Task: estimate the r2SCAN meta-GGA result for AgCu₃ (space group P4/nmm).
Answer: electronic density of states near the Fermi level (within about 0.2 eV) 0.280 states/eV per atom

Q: What does DFT (PBEsol) give for SrInP (110) (space group P4/nmm) (9.1 Å film) (remark: doubtful)?
A: The electronic density of states near the Fermi level (within about 0.2 eV) is 0.233 states/eV per atom.